compound & case & functional & remark & quadrupole coupling C_Q of ²H [MHz] & field-gradient asymmetry η \\
\hline
amorphous ternary oxide containing indium and gallium in a mole ratio of 2 to 1 & H atom (neighbours Ga at 1.53 Å (which has 3 O), In at 2.29 Å (6 O); nearest O at 2.57 and 2.59 Å; H at 2.00 Å) at an O vacancy holding two H (charge 0; as two H on metals; the missing O was bonded to 1 In and 2 Ga; nearest metals Ga at 2.0 Å, Ga at 2.1 Å, In at 2.4 Å, In at 2.9 Å and Ga at 3.6 Å) & LAK on r²SCAN geometries & such values missed their lab check, which had only other elements; a learned potential made the glass & 0.093 & 0.24 \\
amorphous phase of In-Ga-Zn-O with 2:3:1 cation stoichiometry & H atom (of a hydroxyl; nearest O at 0.986 and 2.04 Å; its O has In at 2.14 Å (which has 5 O), In at 2.37 Å (6 O), In at 2.43 Å (5 O)) at interstitial H (charge +1; as a hydroxyl; nearest metals In at 2.5 Å, In at 2.6 Å, In at 2.8 Å, In at 2.9 Å and Ga at 3.1 Å) & LAK on r²SCAN geometries & such values missed their lab check, which had only other elements; a learned potential made the glass & 0.234 & 0.04 \\
amorphous ternary oxide containing indium and gallium in a mole ratio of 1 to 5 & H atom (neighbours Ga at 1.57 Å (which has 4 O), In at 2.08 Å (5 O); nearest O at 2.54 and 2.56 Å) at interstitial H (charge -1; as H on metal; nearest metals Ga at 1.6 Å, In at 2.1 Å, Ga at 3.0 Å, Ga at 3.0 Å and Ga at 3.3 Å) & HSE06 on r²SCAN geometries & such values missed their lab check, which had only other elements; a learned potential made the glass; usually not the lowest form at this charge & 0.074 & 0.41 \\
InGaZnO4 (amorphous) & H atom (of a hydroxyl; nearest O at 0.965 and 2.56 Å; its O has In at 2.21 Å (which has 6 O), In at 2.22 Å (6 O), Ga at 2.23 Å (5 O)) at interstitial H (charge +1; as a hydroxyl; nearest metals Ga at 2.6 Å, In at 2.7 Å, In at 2.7 Å, Ga at 3.0 Å and Zn at 3.4 Å) & LAK on r²SCAN geometries & such values missed their lab check, which had only other elements; a learned potential made the glass; includes a lasting rearrangement of the glass & 0.307 & 0.03 \\
amorphous phase of In-Ga-Zn-O with 1:2:1 cation stoichiometry & H atom (neighbours Ga at 1.55 Å (which has 3 O); nearest O at 2.74 and 2.81 Å) at an O vacancy holding one H (charge +1; as H on metal; the missing O was bonded to 1 In and 2 Ga; nearest metals Ga at 1.8 Å, Ga at 2.2 Å, In at 3.3 Å, In at 3.4 Å and Ga at 3.5 Å) & r²SCAN & such values missed their lab check, which had only other elements; a learned potential made the glass & 0.085 & 0.04 \\
amorphous In-Ga oxide (In:Ga = 3:1) & H atom (of a hydroxyl; nearest O at 1.013 and 1.56 Å; its O has In at 2.25 Å (which has 5 O), In at 2.28 Å (6 O), In at 2.36 Å (7 O)) at interstitial H (charge -1; as a hydroxyl; nearest metals In at 2.5 Å, In at 2.5 Å, In at 2.6 Å, In at 2.8 Å and In at 3.2 Å) & r²SCAN & such values missed their lab check, which had only other elements; a learned potential made the glass; metals trap two of the electrons, and in HSE06 such forms are almost never as stable as charge +1; includes a lasting rearrangement of the glass & 0.161 & 0.08 \\
amorphous In-Zn oxide (In:Zn = 5:1) & H atom (of a hydroxyl; nearest O at 0.994 and 1.79 Å; its O has Zn at 2.07 Å (which has 4 O), In at 2.14 Å (5 O)) at interstitial H (charge -1; as a hydroxyl; nearest metals Zn at 2.5 Å, In at 2.6 Å, In at 2.9 Å, In at 2.9 Å and In at 3.0 Å) & LAK on r²SCAN geometries & such values missed their lab check, which had only other elements; a learned potential made the glass; it may ionize in a larger cell; metals trap two of the electrons, and in HSE06 such forms are almost never as stable as charge +1 & 0.209 & 0.09 \\
amorphous In-Zn oxide (In:Zn = 2:1) & H atom (neighbours In at 1.83 Å (which has 5 O), In at 2.08 Å (5 O), In at 2.37 Å (6 O); nearest O at 2.42 and 2.46 Å) at interstitial H (charge -1; as H on metal; nearest metals In at 1.8 Å, In at 2.1 Å, In at 2.4 Å, Zn at 3.0 Å and Zn at 3.1 Å) & r²SCAN & such values missed their lab check, which had only other elements; a learned potential made the glass; usually not the lowest form at this charge & 0.039 & 0.46 \\